{"formula": "beta-Ga2O3", "sg": "C2/m", "case": "H at an interstitial site adjacent to a Ti substitutional on Ga (H_i–Ti_Ga), charge +1, at a 6-fold site of Ga, C1 symmetry, atom: the defect's H, with 1 O as neighbours", "xc": "r²SCAN", "H...O separation to the closest acceptor toward which the O-H bond is directed [Å]": 1.88, "donor–acceptor distance d(O···O) for the closest acceptor faced by O–H [Å]": 2.81, "∠O–H···O (nearest acceptor faced by O–H) [°]": 158}